{"formula": "β-Si3N4(0001) termination carrying 6.0 NH2 + 6.0 NH per nm²", "case": "S atom (bonded to N of the surface; accepting 2 H bonds from N) of adsorbed atomic S, coverage 0.67 × 10¹⁴ cm⁻²", "xc": "r²SCAN+rVV10", "remark": "at best metastable, as a reacted form is lower", "r(S_ads–N_surf) [angstrom]": 1.82, "minimum H···A hydrogen-bond distance with this atom as acceptor A and N as donor [angstrom]": 2.63, "Δz above the uppermost heavy atom of the adsorbate-free surface [angstrom]": 1.5}